With rev-vdW-DF2, we obtain for Ru11HClO47 (#1) a computed band gap with spin-orbit coupling of 1.66 eV.
Calculations on AgSb2Se6(2-1-12) surface (#162) with r2SCAN+rVV10 yield a surface energy of 0.30 J/m².